Simulation summary

Within LC-ωPBE-D3(BJ)/SMD//B3LYP-D4, the aqueous cleavage of the Si-O bond of Si(OH)3-OSO2OH (a cluster model of SiO2 in sulfuric acid) by OH⁻ (3 further explicit waters, etchant at 1 mol/L, associative path) (remark: this method missed its lab check) is found to have an overall free-energy barrier ΔG‡ (25 °C, largest climb from the reactants or any earlier minimum) of 39.6 kJ/mol and a base-10 logarithm of the per-bond Eyring rate in s⁻¹ at 25 °C and an etchant concentration of 1 mol L⁻¹ of 5.9.
Within harmonic transition-state theory on RPBE//rev-vdW-DF2, CH₃N(CH₃)CH₂C(CH₃)(O)O* dissociation to CH₃N(CH₃)CH₂C(CH₃)O* + O* at the (111) surface of copper is found to have a log10(k_f/s⁻¹) at 200 °C of 10.5, a log10(k_f/s⁻¹) at 300 °C of 10.9 and a log10(k_f/s⁻¹) at 400 °C of 11.3.
Within HSE06 on r2SCAN geometries, a Zn atom (bonded to 4 O at 1.89 to 2.09 Å) in amorphous 4:1:1 indium-gallium-zinc oxide (defect-free, quenched sample 4) (remark: such values missed their lab check; a learned potential made the glass; the sign means little, as η is near 1) is found to have a C_Q (e²qQ/h) of ⁶⁷Zn of -23.4 MHz.
A Ga atom (bonded to 5 O at 1.86 to 2.06 Å) in non-crystalline Ga-Zn oxide of metal composition Ga:Zn = 1:1 (defect-free, quenched sample 2) was studied in HSE06 on r2SCAN geometries (remark: such values missed their lab check; a learned potential made the glass), where its NQCC C_Q for Ga-71 equals 24.7 MHz.
Within r2SCAN+rVV10, a gain peak (mostly the symmetric Si-H stretch of SiH2 bonded to Cl and Si) in the infrared difference spectrum (after less before, reacting groups only, field normal to the surface, 20 cm-1 line width) of the step SiH2Cl2(g) → SiH2Cl* + Cl* (at an adatom and the nearest rest atom (bare Si and bare Si)) on clean Si(111)-2×2 with adatoms (1.5 nm² cell) (remark: the product may have lower forms) is found to have a harmonic wavenumber of 2200 cm-1.
the elementary step *MoH → *Mo + *H on the Si-terminated (110) surface of Mo₃Si was studied in r2SCAN+rVV10//rev-vdW-DF2 (remark: this method puts whole depositions too far uphill), where its ΔE_r (each adsorbed species calculated separately) equals 0.33 eV.
a 3-atom copper cluster supported on bare β-Si₃N₄(0001) (lowest form found, unreacted with the surface) was studied in r2SCAN+rVV10 (remark: this method missed its lab check; the surface is metastable, as it has a lower form), where its E_b/n relative to isolated adatoms (positive = attractive) equals 0.09 eV, its ΔE for detaching one adatom to infinite separation on the surface equals 0.19 eV, its ΔE per atom relative to bulk metal equals 0.37 eV and its E_b = (E_slab + n E_atom − E_cluster/slab)/n equals 3.77 eV.
The reaction O-[C3H9Si]* + Hf(NMe2)4 → O-Hf(NMe2)3* + [C3H9Si]NMe2 (Hf(NMe2)4 = tetrakis(dimethylamido)hafnium) at a full inhibitor layer of methoxytrimethylsilane (bound by SiMe3(OMe) + H* → SiC3H9* + CH4O; 2.5 per nm²) on amorphous HfO2 with 6.7 OH per nm² (1.19 nm² cell) was studied in r2SCAN+rVV10 (remark: not checked against measurements; one patch of a glass that a learned potential made; other bonds change too), where its energy change of reaction from isolated reactants to adsorbed products equals -0.34 eV and its overall reaction energy, separated reactants to separated products equals -0.22 eV.
the gas-phase ion-pair formation e⁻ + HfF4(PMe3) → HfF4⁻ + PMe3⁺ + e⁻ was studied in PBE0-D3(BJ)//ωB97X-D3(BJ) (remark: not checked against measurements), where its thermochemical threshold at 0 K equals 8.11 eV.
Within PBEsol on r2SCAN geometries, Ge dissolved in orthorhombic titanium disilicide (Fddd, No. 70) (rich limits set by the pure elements or spontaneous vacancies, ignoring other compounds) (remark: the same calculation in r2SCAN missed its lab check) is found to have an equilibrium activation energy Q for diffusion via Si vacancies in the Ti-rich limit, measured from its lowest-energy site of 2.43 eV and an equilibrium activation energy for diffusion by the Si vacancy mechanism, relative to its most stable site (Si-rich limit) of 3.43 eV.
Within LAK on r2SCAN geometries, a Ga atom (neighbours O at 1.84, 1.88, 1.88 and 1.90 Å; nearest metal Ga at 3.07 Å; 4.72 Å from the defect) at an O vacancy (charge +1; the missing O was bonded to 3 Ga; nearest metals Ga at 1.8 Å, Ga at 2.5 Å, Ga at 2.7 Å, In at 3.0 Å and Ga at 3.3 Å) in non-crystalline In-Ga oxide of metal composition In:Ga = 1:1 (remark: a learned potential made the glass; it may ionize in a larger cell; this form is never the stable one in HSE06) is found to have a spin-up minus spin-down s-electron count in the atomic PAW sphere of 0.008 electrons, a p component of the local spin magnetization in the PAW sphere of 0.005 electrons and a spin-up minus spin-down d occupation in the atom's PAW sphere of 0.001 electrons.
Within r2SCAN-D4//ωB97X-D3(BJ), the gas-phase reaction Hf(N(CH3)2)3Cp + cyclo[NHSiH2NHSiH2] → Hf(cyclo[NSiH2NHSiH2])(N(CH3)2)2Cp + HN(CH3)2 (second reactant: a molecular model of a silazane ring of two Si; surface modeled: silicon nitride) (remark: not checked against measurements; a structure keeps a stray imaginary mode) is found to have an enthalpy of activation at 298 K (singlet pathway, from separated reactants) of 4.0 kJ/mol.
Within DFT-r2SCAN, a Si dangling bond (backed by three O) near the interface of SiO2 on Si0.75Ge0.25(001) strained to Si (3.6 Å into the amorphous SiO2 from interface 2, total charge 0, reaction: Si• + H2 → Si-H + H) (remark: one path at one site in one model; the products have a lower arrangement; the same calculation in HSE06 missed its lab check) is found to have a reverse barrier of 0.07 eV and a reaction energy (negative = exothermic) of 0.39 eV.
Within CCSD(T)//ωB97X-D3(BJ), the gas-phase dissociative ionization e⁻ + HfCpCl → HfCl + Cp⁺ + 2 e⁻ (remark: not checked against measurements; a ground state's spin is unsure) is found to have a thermochemical threshold at 0 K of 12.97 eV.
An ordered monolayer of the carboxylic acid C11H5F17O2 (R-COOH → RCOO* + ½ H2, R = 1H,1H,2H,2H-perfluorodecyl) on bare Mo(110) (3.58 molecules per nm², 1 per cell) was studied in optB88-vdW on rev-vdW-DF2 geometries (remark: this kind of calculation missed its lab check; such changes were mostly too negative; noisy by about 0.05 eV; a carboxylate has bent over, and binds through its carbon too), where its work function difference (coated minus uncoated) equals 0.81 eV.
A vacancy of B in cubic BAs (F-43m) (in its lowest form at each charge) was studied in DD-r2SCAN (remark: the spin is unsure; not checked against measurements), where its principal value of the isotropic elastic dipole tensor, P, for q = 0 (positive = expansive) equals -0.2 eV.
A Zn atom (bonded to 3 O; to 4 O without the defect; 1.91 Å from the defect) at an O vacancy (charge 0; the missing O was bonded to 1 In, 2 Ga and 1 Zn; nearest metals Ga at 1.6 Å, In at 1.6 Å, Zn at 1.9 Å, Ga at 3.2 Å and Ga at 3.2 Å) in amorphous 1:2:1 indium-gallium-zinc oxide was studied in HSE06 on r2SCAN geometries (remark: such values missed their lab check; a learned potential made the glass; includes a lasting rearrangement of the glass), where its C_Q (e²qQ/h) of ⁶⁷Zn equals 32.7 MHz.
The mean line of the regular Si atoms 3 to 5.5 Å from the metal in the amorphous SiO2 in a stack of amorphous SiO₂ capacitor with Mo(110) electrodes and 1.8 excess O atoms per nm² was studied in LAK ΔSCF on r2SCAN geometries (remark: one small model of the interface; the stack has a lower, rebuilt form; the oxide's binding energies are probably too high), where its silicon 2p photoelectron binding energy E_b below the Fermi level, calibrated to one experimental reference line equals 103.87 eV.
An H atom (of a hydroxyl; nearest O at 0.988 and 1.95 Å; its O has Zn at 2.03 Å (which has 4 O), Zn at 2.07 Å (4 O), In at 2.27 Å (6 O)) at interstitial H (charge +1; as a hydroxyl; nearest metals Zn at 2.2 Å, Zn at 2.5 Å, Zn at 2.5 Å, In at 2.7 Å and Zn at 3.1 Å) in amorphous 1:1:2 indium-gallium-zinc oxide was studied in LAK on r2SCAN geometries (remark: such values missed their lab check, which had only other elements; a learned potential made the glass), where its quadrupolar coupling C_Q(²H) equals 0.230 MHz and its asymmetry parameter η of the electric field gradient tensor equals 0.03.
Slip by 1/2[11-1] on (112) in RuGa (Pm-3m) was studied in LDA on r2SCAN geometries (remark: not checked against measurements), where its unstable stacking fault energy γ_usf with relaxation only normal to the slip plane equals 949 mJ/m² and its generalized stacking fault energy (GSFE) at the end of the slip path, relaxed only normal to the fault plane equals 949 mJ/m².
Within DFT-r2SCAN, polar orthorhombic (Pca2_1) Hf₀.₅Zr₀.₅O₂, Gd on 12.5% of cation sites, Ce on 6.25% of cation sites, compensating O vacancies on 3.12% of O sites (stress-free, one quasi-random Hf13Zr13Gd4Ce2O62 cell, single domain, axis 1 the long one and 3 along the polarization as counted from fluorite) (remark: not checked against measurements; the polar phase is strongly distorted; a more distorted form of the stress-free polar phase is lower) is found to have a second-order elastic constant C44 of 69 GPa, a second-order elastic constant C55 of 51 GPa and a second-order elastic constant C66 of 69 GPa.
Within optB88-vdW//r2SCAN+rVV10, MoCl5 adsorbed on a full inhibitor layer of aniline (bound by aniline + OH* → C6H6N* + H2O; 4.5 per nm²), less one molecule per cell, on amorphous Al2O3 with 7.2 OH per nm² (1.11 nm² cell) (remark: not checked against measurements; one patch of a glass that a learned potential made; the adsorbed precursor has a lower state, perhaps behind a barrier; the slab has a lower form) is found to have a molecular adsorption energy, E(surface + molecule) − E(surface) − E(molecule) of -0.85 eV.
an Ta_5 cluster adsorbed on the α-cristobalite SiO₂(101) surface at a coverage of 4.9 single silanols/nm² (unreacted with the surface) was studied in DFT-PBEsol (remark: the same calculation in r2SCAN+rVV10 missed its lab check; may include a change of the surface itself; rests on an intact structure that is metastable against reacting with the surface; the flat form may be barely stable, or a saddle; the flat form isn't level), where its energy of the heaped or upright form less the flat-lying form equals -2.84 eV.
Within harmonic transition-state theory on r2SCAN+rVV10//rev-vdW-DF2, the elementary step CH₃N(C)CH₂CH₂N* → CH₃NCH₂CH₂N* + C* on NiAl(110) with mixed Al/Ni termination (remark: the same calculation in rev-vdW-DF2 missed its lab check on barriers) is found to have a log10(k_f/s⁻¹) at 200 °C of 0.0, a log10(k_f/s⁻¹) at 300 °C of 2.2, a log10(k_f/s⁻¹) at 400 °C of 3.8 and a log10(k_rev/s⁻¹) at 300 °C, per site at unit coverages of 2.3.